Computed values

According to r2SCAN+U, Ag2 Mn1 O6 Te1 (No. 146) has a highest phonon frequency of 670 cm-1, a highest longitudinal phonon frequency at gamma of 663 cm-1, a mean phonon frequency of 342 cm-1, a Debye temperature of the mean phonon frequency of 656 K, a widest phonon gap of 81 cm-1 and a zero point energy of 63.6 meV/atom. At the r2SCAN+U level, Cu1 F6 Fe1 Ni1 (No. 102) (remark: may be too low, without LO-TO splitting) shows a highest phonon frequency of 526 cm-1. At the r2SCAN level, Mg2 Mn1 S6 Sc2 (No. 12) shows a highest phonon frequency of 384 cm-1, a highest longitudinal phonon frequency at gamma of 384 cm-1, a mean phonon frequency of 216 cm-1, a Debye temperature of the mean phonon frequency of 414 K, a widest phonon gap of 0 cm-1 and a zero point energy of 40.1 meV/atom. According to r2SCAN+rVV10, B2 Ba1 H14 N2 (No. 30) (remark: has imaginary modes) has a highest phonon frequency of 3545 cm-1 and a highest longitudinal phonon frequency at gamma of 3545 cm-1. According to r2SCAN, MgSc₂Se₄ spinel has a highest phonon frequency of 320 cm-1, a highest longitudinal phonon frequency at gamma of 320 cm-1, a mean phonon frequency of 170 cm-1, a Debye temperature of the mean phonon frequency of 325 K, a widest phonon gap of 0 cm-1 and a zero point energy of 31.6 meV/atom. According to r2SCAN, As1 Zn1 (No. 2) (remark: may be too low, without LO-TO splitting) has a highest phonon frequency of 257 cm-1. According to r2SCAN, brownmillerite Ba₂In₂O₅ has a highest phonon frequency of 643 cm-1, a mean phonon frequency of 255 cm-1, a Debye temperature of the mean phonon frequency of 488 K, a widest phonon gap of 17 cm-1, a zero point energy of 47.4 meV/atom and an isochoric specific heat at 298 K of 0.329 J/(g K). According to r2SCAN, B2 C1 Ce1 (No. 166) has a highest phonon frequency of 1356 cm-1, a mean phonon frequency of 489 cm-1, a Debye temperature of the mean phonon frequency of 938 K, a widest phonon gap of 356 cm-1, a zero point energy of 90.9 meV/atom and an isochoric specific heat at 298 K of 0.378 J/(g K). According to r2SCAN+U, double perovskite Y₂NiRuO₆ has a highest phonon frequency of 687 cm-1, a highest longitudinal phonon frequency at gamma of 687 cm-1, a mean phonon frequency of 339 cm-1, a Debye temperature of the mean phonon frequency of 650 K, a widest phonon gap of 9 cm-1 and a zero point energy of 63.0 meV/atom. At the r2SCAN level, LaScF6 (Fm-3m) shows a highest phonon frequency of 606 cm-1, a highest longitudinal phonon frequency at gamma of 596 cm-1, a mean phonon frequency of 230 cm-1, a Debye temperature of the mean phonon frequency of 441 K, a widest phonon gap of 89 cm-1 and a zero point energy of 42.7 meV/atom. According to r2SCAN, Al14 Mg3 O24 (No. 8) has a highest phonon frequency of 920 cm-1, a highest longitudinal phonon frequency at gamma of 920 cm-1, a mean phonon frequency of 485 cm-1, a Debye temperature of the mean phonon frequency of 931 K, a widest phonon gap of 0 cm-1 and a zero point energy of 90.2 meV/atom. At the r2SCAN+rVV10 level, O6 Pb1 V2 (No. 12) shows a highest phonon frequency of 1020 cm-1, a highest longitudinal phonon frequency at gamma of 1020 cm-1, a mean phonon frequency of 376 cm-1, a Debye temperature of the mean phonon frequency of 722 K, a widest phonon gap of 41 cm-1 and a zero point energy of 70.0 meV/atom. According to r2SCAN, F6 K2 Ti1 (No. 164) has a highest phonon frequency of 678 cm-1, a highest longitudinal phonon frequency at gamma of 678 cm-1, a mean phonon frequency of 252 cm-1, a Debye temperature of the mean phonon frequency of 483 K, a widest phonon gap of 145 cm-1 and a zero point energy of 46.8 meV/atom. At the r2SCAN level, Co3In2S2 (R-3m) (remark: may be too low, without LO-TO splitting) shows a highest phonon frequency of 418 cm-1. At the r2SCAN level, Au2 F8 Hg1 (No. 124) shows a highest phonon frequency of 632 cm-1, a mean phonon frequency of 258 cm-1, a Debye temperature of the mean phonon frequency of 494 K, a widest phonon gap of 229 cm-1, a zero point energy of 47.9 meV/atom and an isochoric specific heat at 298 K of 0.311 J/(g K). At the r2SCAN level, Nb2 O4 Sr1 (No. 57) shows a highest phonon frequency of 702 cm-1, a highest longitudinal phonon frequency at gamma of 702 cm-1, a mean phonon frequency of 366 cm-1, a Debye temperature of the mean phonon frequency of 701 K, a widest phonon gap of 41 cm-1 and a zero point energy of 68.0 meV/atom. According to r2SCAN+rVV10, Na2AuBi (Cmcm) has a highest phonon frequency of 205 cm-1, a mean phonon frequency of 101 cm-1, a Debye temperature of the mean phonon frequency of 193 K, a widest phonon gap of 0 cm-1, a zero point energy of 18.7 meV/atom and an isochoric specific heat at 298 K of 0.215 J/(g K). According to r2SCAN+rVV10, Rb4CdCl6 (R-3c) has a highest phonon frequency of 221 cm-1, a mean phonon frequency of 113 cm-1, a Debye temperature of the mean phonon frequency of 216 K, a widest phonon gap of 0 cm-1, a zero point energy of 20.9 meV/atom and an isochoric specific heat at 298 K of 0.400 J/(g K). At the r2SCAN level, Cs1 Cu3 O2 (No. 164) shows a highest phonon frequency of 640 cm-1, a highest longitudinal phonon frequency at gamma of 640 cm-1, a mean phonon frequency of 249 cm-1, a Debye temperature of the mean phonon frequency of 478 K, a widest phonon gap of 214 cm-1 and a zero point energy of 46.3 meV/atom. At the r2SCAN level, O9 P3 Pr1 (No. 20) shows a highest phonon frequency of 1368 cm-1 and a highest longitudinal phonon frequency at gamma of 1363 cm-1. According to r2SCAN, Ca3 O8 Ta2 (No. 64) has a highest phonon frequency of 874 cm-1, a highest longitudinal phonon frequency at gamma of 871 cm-1, a mean phonon frequency of 348 cm-1, a Debye temperature of the mean phonon frequency of 667 K, a widest phonon gap of 202 cm-1 and a zero point energy of 64.7 meV/atom. According to r2SCAN, As1 Au1 O6 Te1 (No. 163) (remark: has imaginary modes; may be too low, without LO-TO splitting) has a highest phonon frequency of 694 cm-1. According to r2SCAN, Cu2 Fe2 O5 S2 Sr3 (No. 139) has a highest phonon frequency of 757 cm-1, a highest longitudinal phonon frequency at gamma of 757 cm-1, a mean phonon frequency of 245 cm-1, a Debye temperature of the mean phonon frequency of 469 K, a widest phonon gap of 74 cm-1 and a zero point energy of 45.5 meV/atom. According to r2SCAN, AlSnO3 (P-31m) has a highest phonon frequency of 792 cm-1, a highest longitudinal phonon frequency at gamma of 787 cm-1, a mean phonon frequency of 418 cm-1, a Debye temperature of the mean phonon frequency of 802 K, a widest phonon gap of 22 cm-1 and a zero point energy of 77.7 meV/atom.